Simulation summary

According to r2SCAN+U, Pu₂O(PO₄)₂ (space group C222₁, orthorhombic) has a NN P–O separation of 1.51 Å and a NN Pu–O separation of 2.07 Å. According to r2SCAN+rVV10, the 237Np Mössbauer spectrum of NpBr2F (space group R3m) has an isomer shift at Np nuclei (NpAl₂ standard) of 34 mm/s. At the r²SCAN level, Li₄Np₃VSe₈ (space group R3̄m, rhombohedral) shows an E_f of -1.59 eV atom⁻¹. At the r²SCAN level, Hf₂TaN₄ (space group Fd3̄m, cubic) shows a shear modulus G of 109 GPa, an E of 285 GPa, a Poisson's ratio ν of 0.31, a ρ of 11.1 g/cm³, a hydrostatic bulk modulus of 249 GPa and an A^U of 0.02.